Calculated properties

HSE06 on r²SCAN geometries predicts that a Zn atom (bonded to 3 O; 3.50 Å from the defect) at an O vacancy holding one H (charge +1; as H on metal; the missing O was bonded to 2 In and 2 Zn; nearest metals Zn at 1.8 Å, Zn at 1.9 Å, In at 2.0 Å, In at 2.6 Å and In at 3.7 Å) in amorphous In-Ga-Zn oxide (In:Ga:Zn = 4:2:3) (remark: such values missed their lab check; a learned potential made the glass) has a ⁶⁷Zn quadrupole coupling constant (C_Q) of 48.4 MHz. r²SCAN+rVV10 gives the band of the Si-H stretch of SiH bonded to two Ge and Si (mixed with the Si-H stretch of SiH bonded to Ge and two Si; 2 modes per cell) on Si0.5Ge0.5(100)-(2×1), with one H on each dimer atom (1.2 nm² cell) (remark: not checked against measurements; this method's intensities are noisy on Si and Ge, and weak ones by twofold or more; one random arrangement of the alloy) an out-of-plane IR intensity per cell of 74 km/mol. r²SCAN with half a core hole gives an O atom (of a hydroxyl; neighbours Ga at 1.92 Å (which has 4 O), Zn at 2.16 Å (5 O); H at 0.975 Å; 0.97 Å from the defect) at interstitial H (charge +1; as a hydroxyl; nearest metals Ga at 2.3 Å, Zn at 2.4 Å, Zn at 2.6 Å, In at 2.8 Å and In at 2.8 Å) in amorphous InGaZnO4 (1 eV smearing, energy calibration from the experimental ZnO peak position) (remark: not checked against measurements; a learned potential made the glass; includes a lasting rearrangement of the glass) a X-ray absorption cross section at the single peak of the oxygen K edge of 1.23 Mb. HSE06 hybrid DFT predicts that the C-H pair (C_{O}–H_{i}) in alpha-Al2O3 (R-3c) (most favourable atomic arrangement for each defect charge) (remark: the supercell may bias an open shell's anisotropy; not checked against measurements) has a P_min (q = 0), lowest principal value of the elastic dipole tensor Pij (P > 0 for expansion) of 5.4 eV, a median of the three elastic dipole tensor eigenvalues for the defect with charge 0 (positive when the crystal tends to expand) of 6.5 eV and a largest eigenvalue of the defect force-dipole tensor at charge 0 (positive when the defect expands the lattice) of 19.1 eV. rev-vdW-DF2 predicts that cyclo-CH(CH2CH3)CH2CH2CH2CH2CH2 adsorbed on Mo(321) has a ΔZPE of adsorption of -0.04 eV, a net Bader charge of the adsorbate of -0.12 e, a change in work function due to adsorption of one adsorbate per 1.11 nm² of -0.80 eV and a highest adsorbate normal-mode frequency (harmonic approximation) of 3014 cm⁻¹. B2GP-PLYP-D3(BJ)//ωB97X-D3(BJ) predicts that gaseous MoMeF (name: fluoro(methyl)molybdenum) (remark: not checked against measurements) has a vertical IE of 8.13 eV and an adiabatic IP of 8.01 eV. PBE0-D3(BJ) predicts that the gas-phase reaction Ga(iBu)Cl2 → GaCl2 + iBu has a d(Ga-C) to the leaving ligand in the reactant of 1.948 Å, a sum of Wiberg-Mayer bond orders to the leaving ligand of 0.88, a relaxed force constant of the cleaved bond, before cleavage of 230 N/m, an atoms-in-molecules (AIM) charge on the leaving ligand in the reactant of -0.26 e and an electronic dissociation energy to unrelaxed fragments of 338 kJ mol⁻¹. r²SCAN-D4/SMD//B3LYP-D4 gives the scission of the Si-N bond of Si(NHSiH3)2(NH2)-NHSiH3 (a Si3N4 model cluster) by OH⁻ in aqueous solution (associative attack at 1 molar etchant, with 3 more water molecules included explicitly) (remark: this method missed its lab check) a Gibbs free energy of association of the separated reactants into the reactant complex at 25 °C of 25.0 kJ mol⁻¹, a ΔG of TS1 for Si-O bond formation at 25 °C with respect to the separate reactants of 50.4 kJ mol⁻¹, a relative free energy ΔG of the adduct IM1 at 25 °C (separated reactants taken as zero) of 27.3 kJ mol⁻¹, a free energy of the hydrogen-transfer transition state TS2 with respect to the isolated reactants at 25 °C of 43.6 kJ mol⁻¹, a second-intermediate free energy referenced to the free reactants (adduct, 25 °C) of 44.4 kJ mol⁻¹ and a G_rel of the product complex (25 °C, reference: infinitely separated reactants) of -33.6 kJ mol⁻¹.